DFT results

formula; symmetry; experiment; method; result
KY3In2Se6; C2/m, monoclinic; -; r2SCAN; "density 4.86 g cm⁻³; E_compound − E_competing phases 22 meV per atom; crystal binding energy relative to isolated atoms 4.46 eV per atom"
Ni3Zn3Pb; Cmcm, orthorhombic; -; r2SCAN; "density 9.55 g cm⁻³; E_compound − E_competing phases 76 meV per atom; crystal binding energy relative to isolated atoms 3.15 eV per atom; DOS at the Fermi level 0.35 per eV per atom"
CuGa5S8; P-4, tetragonal; -; r2SCAN; "density 3.85 g cm⁻³; E_compound − E_competing phases 12 meV per atom; crystal binding energy relative to isolated atoms 3.76 eV per atom"
Co2Ni; P-3m1, trigonal; -; r2SCAN; "density 9.19 g cm⁻³; E_compound − E_competing phases 28 meV per atom; crystal binding energy relative to isolated atoms 4.70 eV per atom; DOS at the Fermi level 0.64 per eV per atom"
KSrSiTe3; P21/c, monoclinic; -; r2SCAN; "density 3.92 g cm⁻³; E_compound − E_competing phases 7 meV per atom; crystal binding energy relative to isolated atoms 3.46 eV per atom"
Ti2Nb2S5; P63/mmc, hexagonal; -; r2SCAN+rVV10; "density 4.98 g cm⁻³; crystal binding energy relative to isolated atoms 5.80 eV per atom; DOS at the Fermi level 0.165 per eV per atom"
YLF (LiYF4); -; density 3.99 g/cm³ (scheelite); r2SCAN; "density 4.00 g cm⁻³; E_compound − E_competing phases -10 meV per atom; crystal binding energy relative to isolated atoms 5.59 eV per atom"
Li59RhNb12O60; P2/m, monoclinic; -; r2SCAN; "density 3.37 g cm⁻³; E_compound − E_competing phases 18 meV per atom; crystal binding energy relative to isolated atoms 5.04 eV per atom"
majindeite (Mg2Mo3O8); -; -; r2SCAN; "density 5.42 g cm⁻³; E_compound − E_competing phases -57 meV per atom; crystal binding energy relative to isolated atoms 5.74 eV per atom"
Pb2Ti3O8; C2/m, monoclinic; -; r2SCAN; "density 6.31 g cm⁻³; E_compound − E_competing phases 26 meV per atom; crystal binding energy relative to isolated atoms 5.96 eV per atom"
WSi2N4; P63/mmc, hexagonal; -; r2SCAN; "density 6.71 g cm⁻³; E_compound − E_competing phases -74 meV per atom; crystal binding energy relative to isolated atoms 6.31 eV per atom"
Lu2Mg3O6; Fddd, orthorhombic; -; r2SCAN; "density 6.64 g cm⁻³; E_compound − E_competing phases 134 meV per atom; crystal binding energy relative to isolated atoms 6.05 eV per atom"
TiSnO2F4; P-1, triclinic; -; r2SCAN+rVV10; "density 4.75 g cm⁻³; E_compound − E_competing phases 52 meV per atom; crystal binding energy relative to isolated atoms 5.14 eV per atom"
Zr6Pt7Ga16; Fm-3m, cubic; -; r2SCAN; "density 10.46 g cm⁻³; E_compound − E_competing phases 63 meV per atom; crystal binding energy relative to isolated atoms 4.83 eV per atom; DOS at the Fermi level 0.34 per eV per atom"
RbGa3O5; Pna21, orthorhombic; -; r2SCAN; "density 4.67 g cm⁻³; E_compound − E_competing phases 39 meV per atom; crystal binding energy relative to isolated atoms 4.63 eV per atom"
LaCuO3; R-3c, rhombohedral; -; r2SCAN; "density 7.24 g cm⁻³; crystal binding energy relative to isolated atoms 5.54 eV per atom"